Simulation summary

Compound, Space group, Theory, net spin moment [Bohr magnetons per atom]
K3SbSe4, "I-43m, no. 217", GGA-PBE, 0.0
TaSe2Cl2, "C2/m, no. 12", r²SCAN+rVV10, 0.0
Hf7O4N6Cl2, P-3m1, GGA-PBE, 0.0
V2Ba2Na3Se8, "P-4, no. 81", r²SCAN, 0.0